## amorphous SiO2 with 4.1 OH per nm², reaction O-[C4H12NSi]* + TiCl4 → O-TiCl3* + [C4H12NSi]Cl at a full inhibitor layer of bis(dimethylamino)dimethylsilane (bound by SiMe2(NMe2)2 + H* → SiC4H12N* + C2H7N; 2.1 per nm²), 1.45 nm² cell, gas at 10 Pa
transition-state theory on optB88-vdW//r2SCAN+rVV10 results
remark: not checked against measurements; one patch of a glass that a learned potential made; the slab has a lower form; with estimated vibrations
log10 of the net rate per site in s⁻¹ at 150 °C, ignoring competing reactions: -12.7
log10 of the net rate per site in s⁻¹ at 250 °C, ignoring competing reactions: -10.4
log10 of the net rate per site in s⁻¹ at 350 °C, ignoring competing reactions: -8.8

## bare TiN(100), reaction CF3COOH → O2CCF3* + H* (with the H going to the surface's N), 1.16 nm² cell, gas at 10 Pa
transition-state theory on optB88-vdW//r2SCAN+rVV10 results
remark: r2SCAN+rVV10 missed its lab check on sticking probabilities; no saddle was found; the product can fall back, so it assumes a further step that takes 1 s
log10 of the net rate per site in s⁻¹ at 150 °C, ignoring competing reactions: 4.4
log10 of the net rate per site in s⁻¹ at 250 °C, ignoring competing reactions: 4.0
log10 of the net rate per site in s⁻¹ at 350 °C, ignoring competing reactions: 1.3
log10 of the net rate per site in s⁻¹ at 450 °C, ignoring competing reactions: -0.7

## bare (0001) face of ruthenium, reaction Ru(C6H6)(chd) → C12H13Ru* + H* (by C-H scission; Ru(C6H6)(chd) = (benzene)(1,3-cyclohexadiene)ruthenium), in-plane cell area 1.01 nm², pressure of the gas 10 Pa
transition-state theory on optB88-vdW//r2SCAN+rVV10 results
remark: r2SCAN+rVV10 missed its lab check on sticking probabilities; assumes that the H is carried off; crowded by its periodic images; the adsorbed molecule has a nearly broken bond
log10 of the net rate per site in s⁻¹ at 150 °C, ignoring competing reactions: 4.2
log10 of the net rate per site in s⁻¹ at 250 °C, ignoring competing reactions: 4.2
log10 of the net rate per site in s⁻¹ at 350 °C, ignoring competing reactions: 4.1
log10 of the net rate per site in s⁻¹ at 450 °C, ignoring competing reactions: 4.1

## amorphous HfO2 film surface with an areal OH density of 6.7/nm², reaction OH* + BuNH2 → C4H10N* + H2O (BuNH2 = butylamine), in-plane cell area 1.19 nm², pressure of the gas 10 Pa
transition-state theory on optB88-vdW//r2SCAN+rVV10 results
remark: r2SCAN+rVV10 missed its lab check on sticking probabilities; one patch of a glass that a learned potential made
log10 of the net rate per site in s⁻¹ at 150 °C, ignoring competing reactions: -4.8
log10 of the net rate per site in s⁻¹ at 250 °C, ignoring competing reactions: -1.1
log10 of the net rate per site in s⁻¹ at 350 °C, ignoring competing reactions: -0.4
log10 of the net rate per site in s⁻¹ at 450 °C, ignoring competing reactions: 0.0

## amorphous Al2O3 with 7.2 OH per nm², reaction MoCl5 → MoCl4* + Cl* at a full inhibitor layer of hexanethiol (bound by HexSH + OH* → C6H13S* + H2O; 4.5 per nm²), 1.11 nm² cell, gas at 10 Pa
transition-state theory on rev-vdW-DF2//r2SCAN+rVV10 results
remark: not checked against measurements; a higher saddle may lie on the way; a surface atom is drawn up, over an unknown barrier; an unconfirmed saddle; one patch of a glass that a learned potential made; the product can fall back, so it assumes a further step that takes 1 s; the slab has a lower form; with estimated vibrations
log10 of the net rate per site in s⁻¹ at 250 °C, ignoring competing reactions: -25.7
log10 of the net rate per site in s⁻¹ at 400 °C, ignoring competing reactions: -23.1
log10 of the net rate per site in s⁻¹ at 550 °C, ignoring competing reactions: -21.4

## amorphous Si3N4 with 4.3 NH2 and 4.3 NH per nm², reaction N-H* + Ru(acac)3 → N-Ru(acac)2* + Hacac (Ru(acac)3 = tris(acetylacetonato)ruthenium) at a full inhibitor layer of acetic acid (bound by AcOH + NH2* → C2H3O2* + NH3; 4.3 per nm²), less one molecule per cell,, 1.16 nm² cell, gas at 10 Pa
transition-state theory on r2SCAN+rVV10 results
remark: not checked against measurements; from a constrained structure, not a true saddle; its edge-sharing tetrahedra may be unusually reactive; one patch of a glass that a learned potential made; the slab has a lower form; with estimated vibrations
log10 of the net rate per site in s⁻¹ at 150 °C, ignoring competing reactions: -21.9
log10 of the net rate per site in s⁻¹ at 250 °C, ignoring competing reactions: -18.5
log10 of the net rate per site in s⁻¹ at 350 °C, ignoring competing reactions: -16.1

## bare Mo(110), reaction Ru(EtCp)2 → C14H17Ru* + H* (by C-H scission; Ru(EtCp)2 = bis(ethylcyclopentadienyl)ruthenium) at a full inhibitor layer of butanal (bound by butanal → C4H7O* + ½ H2; 5.9 per nm²), less one molecule per cell,, 1.54 nm² cell, gas at 10 Pa
transition-state theory on optB88-vdW//r2SCAN+rVV10 results
remark: not checked against measurements; assumes that the H is carried off; with estimated vibrations
log10 of the net rate per site in s⁻¹ at 150 °C, ignoring competing reactions: -12.3
log10 of the net rate per site in s⁻¹ at 250 °C, ignoring competing reactions: -10.3
log10 of the net rate per site in s⁻¹ at 350 °C, ignoring competing reactions: -8.8

## bare (110) face of tungsten, reaction [C4H10O3Si]H* + HfCl4 → [C4H10O3Si]HfCl3* + HCl at a full inhibitor layer of butyltrihydroxysilane (bound by Si(nBu)(OH)3 → SiC4H11O3* + ½ H2; 5.4 per nm²), less one molecule per cell,, in-plane cell area 1.48 nm², pressure of the gas 10 Pa
transition-state theory on rev-vdW-DF2//r2SCAN+rVV10 results
remark: not checked against measurements; from a constrained structure, not a true saddle; the reference layer relaxed to a lower form; the separated products may be too high; with estimated vibrations
log10 of the net rate per site in s⁻¹ at 150 °C, ignoring competing reactions: -6.0
log10 of the net rate per site in s⁻¹ at 250 °C, ignoring competing reactions: -5.1
log10 of the net rate per site in s⁻¹ at 350 °C, ignoring competing reactions: -4.5